Simulation summary

crystal; symmetry; system; theory; result
Hf3Cu2Al7; No. 166; -; HSEsol; density of states within about 0.4 eV of the Fermi energy 0.284 states/eV per atom
Ag2Cu3In; Cm; (010) surface, 7.6 Å film; LDA; work function 4.6 eV